Computed values

[DFT (r2SCAN)] a-InGaZnO (In:Ga:Zn = 1:3:2), O atom (bonded to 2 In and 1 Ga; to 2 In, 1 Ga and 1 Zn without the defect; 3.05 Å from the defect) at interstitial H (charge +1; as a hydroxyl; nearest metals Ga at 2.5 Å, Ga at 2.6 Å, In at 2.9 Å, In at 3.3 Å and Zn at 3.5 Å) (remark: not checked against measurements; a learned potential made the glass; without the cell's charged background, about 0.2 eV higher per unit of positive charge; with the core hole its sign may differ): initial-state O 1s core-level binding energy shift relative to the O average in the defect-free film = -0.08 eV, initial-state ΔBE(O 1s) vs. the same atom without the defect = -0.05 eV
[r2SCAN+rVV10] wurtzite AlN doped with 41.7% Lu on the cation sites, stress-free, one quasi-random Al28Lu20N48 cell, uniform polarization reversal through the layered hexagonal structure: volume per cation site at the transition state = 24.40 Å³, saddle-point c/a ratio = 1.265, theoretical E_g (at the transition state) = 1.7 eV
[PBEsol on r2SCAN geometries] AlSb (F-43m), slip by 1/2[1-10] on (111), in the shuffle set, under 2% compressive biaxial strain in the plane (remark: not checked against measurements): unstable stacking energy, atoms relaxed only perpendicular to the fault plane = 751 mJ/m²
[PBE0-D3(BJ)//ωB97X-D3(BJ)] reaction SiClBr2I(g) + e⁻ → SiClBr2⁻(g) + I(g) (remark: not checked against measurements): reaction threshold energy from thermochemistry at 0 K = 0.03 eV
[DFT (r2SCAN)] Nb3Te (Pm-3n), r2SCAN structure: specific Sharvin conductance, (001) plane = 0.616 ×10¹⁵ S/m², specific Sharvin conductance, (110) plane = 0.567 ×10¹⁵ S/m², specific Sharvin conductance, (111) plane = 0.568 ×10¹⁵ S/m²
[DFT (r2SCAN)] Cu3Ga8Lu3 (Immm, #71), r2SCAN structure, axes a < b < c: v_F (Fermi-surface average) = 5.36 ×10⁵ m/s
[transition-state theory on rev-vdW-DF2//r2SCAN+rVV10 (no better than guessing on published processes)] bare Cu(111) surface versus a methylated amorphous SiO2 surface used to model SiOCH, with 2.8 Si-CH3 and 1.4 OH per nm², initial uptake of RuO4 after the inhibitor acetic acid (100 Pa; a full layer wherever it stays), precursor at 10 Pa (remark: this method missed its lab check on sticking probabilities; first steps on ideal surfaces, not a film's selectivity; one patch of a glass that a learned potential made; the limits are for a further step that takes 1 s or no time; the slab may have a lower form; this approach missed its lab check on selectivity; uptake on Cu(111) is rough; uptake on SiOCH may be too low): lower bound on log10 of the ratio of uptake rates, Cu(111) to SiOCH, at 150 °C = 4.4, lower bound on log10 of the ratio of uptake rates, Cu(111) to SiOCH, at 250 °C = 1.8, lower bound on log10 of the ratio of uptake rates, Cu(111) to SiOCH, at 350 °C = 10.0, upper end of the range of log10(rate on Cu(111) / rate on SiOCH) for uptake at 150 °C = 12.6, upper end of the range of log10(rate on Cu(111) / rate on SiOCH) for uptake at 250 °C = 11.1, upper end of the range of log10(rate on Cu(111) / rate on SiOCH) for uptake at 350 °C = 12.8
[DFT (r2SCAN)] amorphous InGaZnO4 of low density (5.24 g/cm³), Zn atom (neighbours O at 1.87 and 1.91 Å; nearest metal In at 2.91 Å; 1.84 Å from the defect) at an O vacancy holding one H (charge 0; as H on metal; the missing O was bonded to 1 In and 2 Zn; nearest metals Zn at 1.8 Å, In at 1.9 Å, Zn at 2.1 Å, Zn at 2.5 Å and Zn at 3.2 Å) (remark: not checked against measurements; a learned potential made the glass; the isotropic part lacks core polarization; this form is never the stable one in HSE06): isotropic value of the ⁶⁷Zn hyperfine A tensor = 202 MHz, principal ⁶⁷Zn hyperfine coupling constant of smallest magnitude = 192 MHz, ⁶⁷Zn HFC tensor principal value of intermediate magnitude = 197 MHz, ⁶⁷Zn HFC tensor principal value of greatest magnitude = 217 MHz
[a mean-field microkinetic model on rev-vdW-DF2 (worse than guessing on published processes)] thermal ALD of Ir on Ir(111) from Ir(cod)Cp, then NH3, doses: 10 Pa for 2 s then 100 Pa for 10 s, with 5 s purges, cod: 1,5-cyclooctadiene (remark: this model missed its lab check; the model has no sink for the precursor's carbon, so any that stays limits growth; no growth of Ir, with solid C favoured; that may be false, as this functional puts deposition too far uphill): net per-cycle Ir growth at 100 °C = 0.00 atoms/nm², net per-cycle Ir growth at 200 °C = 0.00 atoms/nm², net per-cycle Ir growth at 300 °C = 0.00 atoms/nm², net per-cycle Ir growth at 400 °C = 0.00 atoms/nm²
[harmonic transition-state theory on optB88-vdW//rev-vdW-DF2] NbI5* + Si* → NbI4* + SiI* on Si-terminated NbSi2(10-12) (remark: the same calculation in rev-vdW-DF2 missed its lab check on barriers; only an estimate, as no saddle converged): 200 °C forward rate constant per site at unit coverages, log10(k/s⁻¹) = 6.4, 300 °C forward rate constant per site at unit coverages, log10(k/s⁻¹) = 7.5, 400 °C forward rate constant per site at unit coverages, log10(k/s⁻¹) = 8.3
[HSE06 on r2SCAN geometries] R3m-phase InGaZnO4 doped on the In site at Ti/(Ti + In) = 11.1 at.% (1.4×10²¹ Ti atoms/cm³), crystal with Ga and Zn in separate layers, periodic array of neutral dopants, at the undoped r2SCAN lattice, no spin-orbit coupling (remark: not checked against measurements): magnetic moment per dopant atom = 1 μ_B, μ(Ti) = 0.88 μ_B, magnetization on the sites adjacent to Ti = -0.03 μ_B
[DFT (PBEsol)] ScRu2 (P63/mmc), r2SCAN structure: ρ₀λ product along a (constant mean free path approximation) = 13.4 ×10⁻¹⁶ Ω m², product of bulk resistivity and electron mean free path for current along c, with constant mean free path = 6.56 ×10⁻¹⁶ Ω m², ratio λ/⟨σ⟩ of mean free path to direction-averaged conductivity (constant λ) = 9.93 ×10⁻¹⁶ Ω m²
[r2SCAN on PBEsol geometries] Co20Si80 in amorphous form, melt-quenched (remark: not fully relaxed; a learned potential made the glass): rough relative contribution of cobalt to the PDOS at the Fermi level = 61 %, rough relative contribution of silicon to the PDOS at the Fermi level = 39 %
[r2SCAN+rVV10] suspended 5-cation-layer-thick membrane cut parallel to the (011) plane of polar orthorhombic HfO2 (Pmn2_1), indexed on a 3.4 × 5.1 × 3.8 Å cell, with 1 × (F⁻ added on the positive face and O replaced by F on the negative face) per 43 Å² cell (remark: not checked against measurements): parent-crystal ΔE vs. bulk monoclinic (P21/c) = 109.9 meV per cation
[DFT (PBEsol)] germanium (Fd-3m, #227), in uniaxial strain normal to (111), lateral lattice held (remark: not checked against measurements): ideal strength with lateral strains fixed at zero (first peak in true stress) = 13.6 GPa, engineering tensile strain at peak stress = 18 %
[r2SCAN ΔSCF on r2SCAN+rVV10 geometries] bare (10-10) face of AlN, surface Al atom (bonded to 3 N, and to S of the adsorbate; level with the adsorbate-free surface's top heavy atom; Al-N 1.85 to 1.91 Å, Al-adsorbate S 2.39 Å) beside reacted EtSH (split into C2H5S (on Al) and H (on N)), coverage 1.08 per nm² (remark: its lab check passed, but had no case like this; other products may be lower): Al 2p3/2 binding energy shift relative to the substrate peak = 0.91 eV, Al 2p3/2 CLS in the initial-state approximation, relative to the substrate peak = 0.90 eV, Al 2p3/2 XPS shift due to final-state effects, measured from the substrate's own peak = 0.01 eV